Computed values

When CoSi2 (Fm-3m) (fluorite-type structure, under a constant hydrostatic tension of 2 GPa, in shear on (001) along [110], other stresses relaxed, stress and strain counted from the hydrostatic state) is calculated with r²SCAN (remark: the structure may change to another form before the highest stress; past the first instability in r2SCAN), the interatomic distance of the most elongated Co-Si neighbor pair at 31.5% applied shear strain is 2.557 angstrom, the interatomic distance of the most elongated Co-Si neighbor pair at 35% applied shear strain is 2.607 angstrom, the interatomic distance of the most elongated Co-Si neighbor pair at 38.5% applied shear strain is 2.678 angstrom, the interatomic distance of the most elongated Co-Si neighbor pair at 40.2% applied shear strain is 2.727 angstrom and the interatomic distance of the most elongated Co-Si neighbor pair at 42% applied shear strain is 3.104 angstrom.